Calculated properties

amorphous InGaZnO₄ with a low mass density of 4.75 g cm⁻³, O atom (bonded to 1 In and 2 Ga at 1.81 to 2.39 Å), undefected host, quenched structure no. 2 / r2SCAN with semicore states (remark: such values missed their lab check; a learned potential made the glass) / quadrupole coupling C_Q of ¹⁷O: 5.45 MHz